Computed values

tetragonal Sc$_{4}$Ge$_{2}$N (space group I4/mmm) was studied in PBEsol, where its average DOS within approximately ±0.4 eV of the Fermi level equals 0.638 states/eV per atom.
Within HSE03, the (010) surface of Cs2S (space group Pnma) (13.2 Å film) is found to have a calculated direct band gap of 1.953 eV.
Within BEEF-vdW, tetragonal Fe$_{4}$NiAl$_{5}$(110) (space group P4/mmm) (film 8.1 angstroms in thickness) is found to have an average DOS within approximately ±0.2 eV of the Fermi level of 0.769 states/eV per atom, a spin polarization ratio near the Fermi energy of -44.32 % and a largest atomic spin magnetic moment of 2.081 μB.
Within PBEsol, cubic TiMn$_{2}$Al(110) (space group Fm-3m) (film 6.2 angstroms in thickness) (remark: doubtful) is found to have a γ$_{surf}$ of 2.55 J m⁻².
Within PBEsol, tetragonal MgRh$_{2}$Ni(100) (space group I-4m2) (film 5.6 angstroms in thickness) (remark: doubtful) is found to have an average DOS within approximately ±0.2 eV of the Fermi level of 1.423 states/eV per atom.
Within r2SCAN+D3(BJ)-ATM, rhodium on the tin site in A15 V$_{3}$Sn (space group Pm-3n) (12.5% Rh-doped) is found to have an average DOS within approximately ±0.4 eV of the Fermi level of 1.151 states/eV per atom.
Within LDA, a neutral gallium-on-nitrogen antisite defect (next to 2 Al and 2 Ga) in tetragonal GaAl$_{2}$N$_{3}$ (space group I-4m2) (54-atom supercell) (remark: doubtful: the moment doesn't fit the electron count, so bands are partly filled on this k-mesh) is found to have a net spin magnetic moment per cell of 1.311 μB and a largest atomic spin magnetic moment of 0.525 μB.
In the lab, undoped FeSi2 (β, Cmce) shows a band gap of 0.87 eV (pseudo-direct, approximate). Within RS-DDH, ruthenium on the iron site (site 1 of 2) in orthorhombic iron disilicide (substitution level 1/8) is found to have a calculated max. energy gap near E$_{F}$ of 1.152 eV and a calculated gap between the highest occupied and lowest unoccupied levels of 1.152 eV.
Measurements on undoped InP (zincblende, F-43m) find a band gap of 1.34 eV (298 K, direct). Within TPSSh, arsenic on the indium site in zinc-blende indium(III) phosphide (space group F-43m) (substitution level 1/16) is found to have a calculated max. energy gap near E$_{F}$ of 0.964 eV and a calculated gap between the highest occupied and lowest unoccupied levels of 0.964 eV.
Within PET-OMat-S (machine-learned potential), orthorhombic Mn$_{2}$CoCu$_{3}$Ni$_{2}$ (space group Fmmm) is found to have a heat of formation of 0.01 eV per atom.
Within vdW-DF-C09, neutral interstitial lanthanum in tetragonal La$_{2}$RuAgC (space group P4/mmm) (30-atom supercell) is found to have an average DOS within approximately ±0.4 eV of the Fermi level of 0.638 states/eV per atom.
Within PBEsol, tetragonal Ti$_{11}$PbAu$_{4}$ (space group I4$_{1}$/amd) (far configuration) is found to have an average DOS within approximately ±0.4 eV of the Fermi level of 1.094 states/eV per atom.